[HSE06 on r²SCAN geometries] amorphous indium gallium oxide with an atomic In:Ga ratio of 1:5, Ga atom (bonded to 5 O; 3.40 Å from the defect) at interstitial H (charge -1; as a hydroxyl; nearest metals Ga at 2.3 Å, Ga at 2.8 Å, Ga at 2.8 Å, Ga at 2.8 Å and Ga at 3.2 Å) (remark: such values missed their lab check; a learned potential made the glass; the structure isn't a minimum in HSE06; metals trap two of the electrons, and in HSE06 such forms are almost never as stable as charge +1): ⁷¹Ga quadrupole coupling C_Q (eQV_zz/h) = 15.9 MHz
[r²SCAN] near-interface Si dangling bond (back bonds: 2 Si, 1 O) in HfO2 on Si(001), 0.6 Å into the Si from interface 2, the lower (001) face of Si against HfO2, total charge 0, reaction: Si• + HCl → Si-Cl + H (remark: one path at one site in one model; the start was held apart, and is no minimum; the released atom ends up bonded, not free; a doubtful saddle; no saddle lies above both ends; only H's modes are counted; not checked against measurements): change in forward barrier height due to zero-point energy, for hydrogen = 0.000 eV, ZPE correction to the forward barrier (D) = 0.000 eV, ΔZPE of the reverse barrier with hydrogen = 0.029 eV, ΔE_ZPE,rev (D) = 0.021 eV, ZPE(final state) − ZPE(initial state), H isotope = -0.029 eV, zero-point energy correction to the reaction energy, with deuterium = -0.021 eV
[r²SCAN+rVV10] MoSSe/MoSSe bilayer whose lower layer has its S side up and upper layer its S side down (Se-Mo-S then S-Mo-Se from the bottom), sliding from AbA BcB to AbA CaC, vertical pressure Pz = 4 GPa, site labels in bottom-up order, uppercase anions (remark: this method missed its lab check): domain wall (DW) width (shear type, Frenkel-Kontorova estimate) = 2.55 nm
[RPBE//rev-vdW-DF2] the reaction Ir(hfac)(CO)2(g) → Ir(s) + 15/4 C(s) + 5/4 CF4(g) + 2 CO2(g) + HF(g), hfac: hexafluoroacetylacetonate (remark: this method missed its lab check, putting depositions too far uphill): reaction energy (electronic) = -3.02 eV, free energy of reaction, ΔGr, at 200 °C and a partial pressure of 1 bar for each gas = -5.12 eV, free energy of reaction, ΔGr, at 300 °C and a partial pressure of 1 bar for each gas = -5.53 eV, free energy of reaction, ΔGr, at 400 °C and a partial pressure of 1 bar for each gas = -5.93 eV